Simulation summary

Compound; Space group; Case; Method; Result
Mg10SrLi2; Fmmm; (131) slab; r2SCAN meta-GGA; surface energy 0.7 J/m²
Ga2GeO5; P-1; -; r2SCAN meta-GGA; bulk modulus 157 GPa